Calculated properties

Mg replacing Si in beta-silicon carbide (3C polytype, charge 0, spin 1, about C3v symmetry, nucleus: C with 4 Si at 1.88 to 1.89 Å, 2.92 Å from the atom with the most spin, mean of 3 alike) was studied in r2SCAN on HSE06 geometries (remark: in a test radical the isotropic part was over 25% off the all-electron value), where its isotropic ¹³C hyperfine coupling a equals 4.75 MHz and its axial ¹³C hyperfine coupling b (A∥ = a + 2b) equals 2.24 MHz.
Y on C's site in C (Fd-3m) (charge +2, spin 3/2, about C3v symmetry, nucleus: C with 3 C at 1.50 Å and 1 Y at 2.05 Å, 3.13 Å from the atom with the most spin) was studied in DD-PBE0 on HSE06 geometries (remark: the ground state is unsure), where its isotropic ¹³C hyperfine coupling a equals 2.94 MHz, its axial ¹³C hyperfine coupling b (A∥ = a + 2b) equals 4.34 MHz and its net spin on the atom (in its Voronoi cell) equals 0.106 electrons.